Calculated properties

4H-silicon carbide (P6_3mc, No. 186), native carbon interstitial neighboring an aluminum-for-silicon substitution (C_{i}–Al_{Si}), most stable geometry for each charge state by HSE06 (remark: not checked against measurements) -> relaxation volume in charge state 0 13.9 Å^3, dE_f/dε for biaxial strain in the (001) plane, tension positive, q = 0 -438 meV/%, strain sensitivity of the defect formation energy under [100] uniaxial tensile stress, signed minimum over orientations (q = 0) -300 meV/%, strain sensitivity of the defect formation energy under [100] uniaxial tensile stress, signed maximum over orientations (q = 0) -110 meV/%
reaction TiF4* → TiF3* + F* on Al-terminated Al3Ti(110) precovered with 15.0 F per nm², supercell area of 1.4 nm² by optB88-vdW//rev-vdW-DF2 (remark: the same calculation in rev-vdW-DF2 missed its lab check on clean surfaces' barriers; the layer has a lower arrangement that the search missed; the surface itself rearranges; the layer rearranges into a higher form than its reference, and a lower one may exist; may include a further rebuilding of the surface; a lower path, on which other bonds change too, may exist; only an estimate, as no saddle converged; it binds differently on the clean surface) -> change in apparent activation energy relative to the clean surface, both measured from the gas phase 3.33 eV
perovskite (BaTiO3)_8 containing 1 Ba-site Na and 1 Ti-site Ta, solid solution modeled by a single SQS, zero applied stress, Cm space group, a ≤ b ≤ c in pseudocubic notation by PBEsol (remark: the same calculation in PBEsol on the r2SCAN+rVV10 structure missed its lab check) -> optical dielectric constant along the a axis 5.88, ε_∞ along b 5.88, cc component of the high-frequency dielectric tensor ε_∞ 5.84
nickel disilicide (Fm-3m, No. 225), C bound to the Si vacancy, C adjacent to 4 Si, after one Ni hops from its regular site into the Si vacancy by RPBE on rescaled r2SCAN geometries (remark: not checked against measurements) -> interstitial C–vacancy binding energy without zero-point correction (positive = attractive) 0.89 eV, vacancy trap binding energy for the carbon interstitial (attraction positive, r2SCAN ZPVE included) 0.90 eV
thermal Mo ALD on Mo(110) with Cp2MoCl2 dosed before HCOOH, doses: 10 Pa for 2 s then 100 Pa for 10 s, with 5 s purges by a mean-field microkinetic model on RPBE//rev-vdW-DF2 (worse than guessing on published processes) (remark: this model missed its lab check; the precursor already loosens a ligand as it lands; the model has no sink for the precursor's carbon, so any that stays limits growth; saturation is unsure, as dense layers rebuild the surface; no growth of Mo, with solid C favoured; that may be false, as this functional puts deposition too far uphill) -> net Mo GPC at 100 °C 0.00 atoms/nm², net Mo GPC at 200 °C 0.00 atoms/nm², net Mo GPC at 300 °C 0.00 atoms/nm²
amorphous InGaZnO_x (In/Ga/Zn molar ratio 1/1/2), Zn atom (bonded to 5 O; to 4 O without the defect; 4.00 Å from the defect) at an O vacancy with one H 3.1 Å away (charge -1; as H on metal; the missing O was bonded to 1 In, 1 Ga and 2 Zn; the metals nearest to the vacant site are In at 1.7 Å, In at 2.1 Å, Zn at 2.2 Å, Ga at 2.7 Å and Zn at 3.2 Å) by HSE06 on r2SCAN geometries (remark: such values missed their lab check; a learned potential made the glass; metals trap two of the electrons, and in HSE06 such forms are almost never as stable as charge +1; includes a lasting rearrangement of the glass) -> QCC C_Q for Zn-67 34.0 MHz
dissociation of Al(Me-amd)(CH3)* into Al(Me-amd)* and CH3* on Cu(111), Me-amd: N,N'-dimethylacetamidinate by optB88-vdW//rev-vdW-DF2 (remark: the same calculation in rev-vdW-DF2 missed its lab check) -> intrinsic activation energy of the surface step, from the adsorbed reactant 0.98 eV
amorphous InGaZnO_x (In/Ga/Zn molar ratio 1/4/1), O atom (bonded to 3 Ga; 3.21 Å from the defect) at an O vacancy holding two H (charge 0; as two H on metals; the missing O was bonded to 1 In, 1 Ga and 2 Zn; nearest metals Zn at 1.9 Å, Zn at 2.0 Å, In at 2.2 Å, Ga at 2.3 Å and Ga at 3.6 Å) by r2SCAN (remark: not checked against measurements; a learned potential made the glass; includes a lasting rearrangement of the glass; with the core hole its sign may differ) -> O 1s XPS binding energy shift (initial-state approximation) referenced to the mean of all O sites in the defect-free film 0.41 eV, initial-state ΔBE(O 1s) vs. the same atom without the defect 0.24 eV